Simulation summary

According to r²SCAN+rVV10, RbMn2AlO6 (P-31c) (remark: the magnetic order is undecided) has a net magnetization of 0.60 μB/atom.
At the r²SCAN level, BaCeO$_{3}$ (R$\bar{3}$, no. 148) shows a theoretical density of 5.83 g/cm³, a decomposition energy (negative if stable) of 69 meV atom⁻¹ and a cohesive energy per atom of 6.27 eV per atom. When BaCeO3 (tetragonal perovskite) is measured, the density is 6.363 g/cm³ (theoretical density).
According to GGA-PBE, GaPO$_{4}$ (C2/m, no. 12) has a ΔE$_{f}$ of -1.96 eV per atom. When GaPO4 (trigonal, P3121) is measured, the formation enthalpy is -2.441 eV/atom.
According to r²SCAN+rVV10, Pt$_{2}$SeBr$_{2}$ (I4$_{1}$/amd, no. 141) has a theoretical density of 6.28 g/cm³, a decomposition energy (negative if stable) of 148 meV atom⁻¹ and a cohesive energy per atom of 3.77 eV per atom.
At the r²SCAN level, Ca2Co2GaSi3 (Amm2) shows a modulus of elasticity in shear of 72 GPa and an E-modulus of 173 GPa.
According to r²SCAN, α-PbO has an electronic contribution to the dielectric constant from r2SCAN of 6.19.
At the r²SCAN level, Lu$_{2}$Ir$_{3}$Si$_{5}$ (Ibam, no. 72) shows a net magnetization of 0.00 μB/atom.
At the r²SCAN+U level, Cs$_{2}$FeAuF$_{6}$ (I4/mmm, no. 139) shows a maximum on-site magnetic moment of 4.03 μ_B, a spontaneous magnetization of 0.00 T and an energetic preference for ferromagnetism over the lowest-lying alternative ordering of -8 meV per magnetic atom.